crystal  space group  method  calculated band gap [eV]
SnPbGe2  Pmc2_1, orthorhombic  sX-LDA  0.00